First-principles data

tetragonal LaPb2NbO6 in P4/mmm, No. 123
functional: PBEsol
formation energy: -1.9 eV/atom

Mg3O2Se in P-3m1
functional: r²SCAN
formation energy: -2.1 eV/atom

orthorhombic ordered Zr0.5Ti0.5O2 in Cmmm, No. 65
functional: PBEsol
formation energy: -3.3 eV/atom
measured: ZrTiO4 (Pbcn): formation enthalpy = -2024.1 kJ/mol (298 K)

trigonal ordered InSe0.75S0.25 in P3m1, No. 156
functional: r2SCAN+D4
remark: doubtful: it includes the strain energy of another functional's geometry
formation energy: -0.7 eV/atom

orthorhombic ordered Ta0.5Nb0.5N in Pmm2, No. 25
functional: PET-MAD-S 1.6 (machine-learned potential)
formation energy: -1.4 eV/atom

monoclinic W2MoGe2Si4 in Cm, No. 8
functional: AM05
remark: doubtful: it includes the strain energy of another functional's geometry
formation energy: -0.4 eV/atom

hexagonal palladium ditelluride in P63/mmc, No. 194
functional: vdW-DF-cx
remark: doubtful: it includes the strain energy of another functional's geometry
formation energy: -0.1 eV/atom
measured: PdTe2 (P-3m1): formation enthalpy = -0.2617 eV/atom (298.15 K, solution calorimetry)

orthorhombic W2MoIrO8 in Cmm2, No. 35
functional: PW91
formation energy: -1.8 eV/atom

hexagonal TiSeTe in P-6m2, No. 187
functional: rev-vdW-DF2
formation energy: -0.8 eV/atom

cubic PbSrHf2O6 in Fm-3m, No. 225
functional: r²SCAN
formation energy: -3.3 eV/atom

TiHfCN in Cm
functional: SCAN
remark: doubtful: it includes the strain energy of another functional's geometry
formation energy: -1.5 eV/atom

monoclinic Ga5AlSbAs5 in Pm, No. 6
functional: PBE
formation energy: -0.3 eV/atom

cubic TaAgO3
functional: LAK
remark: doubtful: it includes the strain energy of another functional's geometry
formation energy: 0.4 eV/atom

anatase hafnium oxide
functional: PBEsol
formation energy: -3.6 eV/atom
measured: HfO2 (phase not stated): formation enthalpy = -1113.7 kJ/mol

orthorhombic MgInP2C2 in Pmm2, No. 25
functional: PBEsol
formation energy: 0.3 eV/atom

HfNi2Sb in P63/mmc
functional: r²SCAN
remark: doubtful: it includes the strain energy of another functional's geometry
formation energy: -0.6 eV/atom

hexagonal tantalum phosphide in P-6m2, No. 187
functional: PET-MAD-S 1.6 (machine-learned potential)
formation energy: -1.0 eV/atom

orthorhombic ordered In0.75Al0.125Ga0.125Te in Amm2, No. 38
functional: MACE-MPA-0 (machine-learned potential)
formation energy: -0.3 eV/atom

monoclinic tin tetrachloride in C2/c, No. 15
functional: optB88-vdW
formation energy: -1.0 eV/atom

rhombohedral ordered PdGe0.25Si0.75 in R3, No. 146
functional: r²SCAN
remark: doubtful: it includes the strain energy of another functional's geometry
formation energy: -0.3 eV/atom

monoclinic AgHgSbS3 in Cc, No. 9
functional: PET-OMAD-S (machine-learned potential)
formation energy: -0.2 eV/atom

hexagonal TaWS4 in P-6m2, No. 187
functional: PBE+D3(BJ)
formation energy: -1.1 eV/atom

tetragonal scandium tantalate in P-4m2, No. 115
functional: PBE
formation energy: -3.0 eV/atom

cubic Mn3S4 in Fd-3m, No. 227
functional: PET-OMat-S (machine-learned potential)
remark: not the ground state
formation energy: -0.6 eV/atom